First-principles data

formula  symmetry  system  method  remark  result  observed
rocksalt OZn  -  -  LDA+U  -  calculated band gap 1.31 eV  OZn (P63mc): band gap = 3.4 eV (298 K)
Pb4S2SeTe  Pm  +2.25% biaxial strain in the (100) plane, other dimensions held  r2SCAN+rVV10  -  calculated smallest direct gap 0.684 eV  -
HfO5W  I4mm  -  PBE  -  calculated band gap 1.61 eV  -
C5MoNb2V2  R-3m  -  PBE  -  density 7.217 g/cm³; mean distance to the nearest neighbour 2.158 Å; lattice constant a 3.074 Å; lattice constant c 37.41 Å; mean distance from the V site to its 6 nearest neighbours 2.123 Å  -
beta-Ge3N4  -  -  r2SCAN+D3(BJ)  doubtful: it includes the strain energy of another functional's geometry  formation energy -0.21 eV/atom  Ge3N4 (phase not stated): formation enthalpy = -61.9 kJ/mol (298 K)
O4SiSn  Cmmm  -  r2SCAN  -  calculated band gap 2.98 eV  -
Cr2AuO4  Fd-3m  -  PBE+U  -  net magnetic moment 0.71 μB/atom  -
CNVZr  P4/mmm  -  PBEsol  doubtful  volume 10.7 Å³/atom  -
Cu2ClBr  P3m1  -  GFN1-xTB (tight binding)  -  calculated band gap 1.82 eV  -
O6Si2Ti  C222  +1% (001) biaxial strain  PBE0  -  calculated smallest direct gap 6.623 eV  -
Pt3NiSi4  Pm  -0.5% biaxial strain in the (001) plane  MACE-MPA-0 (machine-learned potential)  -  volume 14.4 Å³/atom  -
carobbiite (FK)  -  +2% axial strain in the [001] direction  revPBE+D3(BJ)  -  mean electron effective mass 0.56 m_e  -